Computed values

Compound & Symmetry & Case & Functional & Remark & Result \\
\hline
As$_2$Cu$_2$GeSiTe$_2$ & R3m & 1 + 1 superlattice & WC & - & density of states within about 0.4 eV of the Fermi level 0.306 states/eV per atom \\
Ta4Nb2Mo3W3 & R-3m & 1 + 1 superlattice & HSE06 & - & density of states within about 0.4 eV of the Fermi level 0.466 states/eV per atom \\
PtSi$_2$Ti & Cmcm & - & LDA & - & density of states within about 0.4 eV of the Fermi level 0.367 states/eV per atom \\
V4MoWMnFe & Pmm2 & 1 + 1 superlattice & PBEsol & - & density of states within about 0.4 eV of the Fermi level 0.744 states/eV per atom \\
WPt2 & Immm & - & PBEsol & - & density of states within about 0.4 eV of the Fermi level 0.518 states/eV per atom \\
La2FeIrPd2Sb4 & P4mm & 1 + 1 superlattice & optB88-vdW & - & density of states within about 0.4 eV of the Fermi level 0.643 states/eV per atom \\
AlFe$_2$GaNi$_2$Ti$_2$ & P-4m2 & - & MS0 & - & density of states within about 0.4 eV of the Fermi level 0.387 states/eV per atom; spin polarisation near the Fermi level 76.17 %; largest spin moment on one atom 1.009 μB \\
CrNi$_6$W & P4/mmm & 1 + 1 superlattice & PBEsol & - & density of states within about 0.4 eV of the Fermi level 1.500 states/eV per atom \\
CoSbTi$_2$ & P2$_1$/m & - & PBEsol & - & density of states within about 0.4 eV of the Fermi level 0.843 states/eV per atom \\
CoNbSi & Pnma & - & PBEsol & - & density of states within about 0.4 eV of the Fermi level 0.536 states/eV per atom \\
CSiZr$_3$ & Cmcm & - & PBEsol & - & density of states within about 0.4 eV of the Fermi level 0.653 states/eV per atom \\
Al$_3$Cu$_2$ & P-3m1 & - & WC & - & density of states within about 0.4 eV of the Fermi level 0.264 states/eV per atom \\
AuB$_4$Mg & P6/mmm & 1 + 1 superlattice & HSE06 & - & density of states within about 0.4 eV of the Fermi level 0.195 states/eV per atom \\
Zr6Al2BC & Fm-3m & 1 + 1 superlattice & r2SCAN & doubtful: the average over energy may be far from the value at the Fermi level itself, and can even change the other way & density of states within about 0.4 eV of the Fermi level 0.453 states/eV per atom \\
NiPdB & P4/mbm & 1 + 1 superlattice & SOGGA11 & - & density of states within about 0.4 eV of the Fermi level 0.630 states/eV per atom \\
Au$_6$CuIn$_2$Pd & P3m1 & 2 + 2 superlattice & r2SCAN & - & density of states within about 0.4 eV of the Fermi level 0.343 states/eV per atom \\